Q: What does r2SCAN meta-GGA give for a neutral Cu vacancy in SrCu2O3 (Cmmm) (Cu-rich)?
A: The formation energy without structural relaxation is 3.22 eV and the total magnetic moment change ΔM is 1 μB.

Task: estimate the r2SCAN meta-GGA result for a neutral Ti vacancy in HfTiN2 (P4/mmm) (Ti-rich).
Answer: formation energy without structural relaxation 2.80 eV and total magnetic moment change ΔM 0.0 μB

Q: What does r2SCAN meta-GGA give for neutral V$_\text{Y}$ in YCoGe (Pnma, orthorhombic) (Y-rich limit)?
A: The formation energy without structural relaxation is 3.76 eV and the total magnetic moment change ΔM is 0.6 μB.

Task: estimate the r2SCAN meta-GGA result for a neutral Ir vacancy in NaIr2P2 (I4/mmm) (Ir-rich).
Answer: formation energy without structural relaxation 1.71 eV and total magnetic moment change ΔM 0.0 μB

Task: estimate the r2SCAN meta-GGA result for neutral V$_\text{C}$ in Tm$_{3}$PbC (Pm-3m, cubic) (C-rich limit).
Answer: formation energy without structural relaxation 2.70 eV

Q: What does r2SCAN meta-GGA give for neutral V$_\text{Ta}$ in magnesium tantalate (MgTa$_{2}$O$_{6}$) (P4$_{2}$/mnm, tetragonal) (Ta-rich limit)?
A: The formation energy without structural relaxation is 20.12 eV and the total magnetic moment change ΔM is 1 μB.

Task: estimate the r2SCAN meta-GGA result for neutral V$_\text{O}$ in barium zinc oxysulfide (BaZnOS) (Cmcm, orthorhombic) (O-rich limit).
Answer: formation energy without structural relaxation 5.17 eV and total magnetic moment change ΔM 0.0 μB

Task: estimate the r2SCAN meta-GGA result for neutral V$_\text{P}$ in YZnPO (R-3m, rhombohedral) (P-rich limit).
Answer: formation energy without structural relaxation 3.84 eV